Simulation summary

clean W(110), reaction [C8H18O3P]H* + HfCl4 → [C8H18O3P]HfCl3* + HCl at a full inhibitor layer of octylphosphonic acid (bound by OctPO3H2 → PC8H18O3* + ½ H2; 5.4 per nm²), 10 Pa gas pressure, 1.48 nm² cell | transition-state theory on rev-vdW-DF2//r2SCAN+rVV10 (remark: not checked against measurements; from a constrained structure, not a true saddle; the final products' energy is unknown; with estimated vibrations) | log10 of the site-normalized net reaction rate in s⁻¹ at 150 °C, with competing channels neglected: -51.4 | log10 of the site-normalized net reaction rate in s⁻¹ at 250 °C, with competing channels neglected: -41.9 | log10 of the site-normalized net reaction rate in s⁻¹ at 350 °C, with competing channels neglected: -35.4